Calculated properties

ordered Zr<sub>1.5</sub>Ti<sub>1.5</sub>CN<sub>2</sub> (Pmm2), uniaxial strain ∥ [010]: -2.4% / r²SCAN / density of states within about 0.4 eV of the Fermi level 0.318 states/eV per atom / energy relative to the unstrained cell 10.73 meV/atom / uniaxial stress, positive in tension -13.20 GPa
LaIrGa<sub>5</sub> (P4/mmm) / LDA (remark: doubtful: it includes the strain energy of another functional's geometry) / formation energy -0.56 eV/atom